formula; space group; theory; result
Y4CoAu3; P4/mmm; r2SCAN meta-GGA; volume 22.2 Å3/atom
PtAgZn2; Fm-3m; r2SCAN meta-GGA; bulk elastic modulus 150 GPa
Ni2RuPdAl4 intermetallic; R-3m, #166; r2SCAN meta-GGA; "distance between the nearest nickel and aluminum atoms 2.50 Å; distance between the nearest ruthenium and aluminum atoms 2.53 Å; distance between the nearest palladium and aluminum atoms 2.56 Å"
DyRh2Si2 (dysprosium rhodium silicide); I4/mmm, #139; r2SCAN meta-GGA; "G 97.1 GPa; Young's modulus E 244 GPa; Poisson coefficient 0.26; volumetric mass density 8.72 g/cm3; bulk modulus of elasticity 168 GPa; universal anisotropic index 0.23"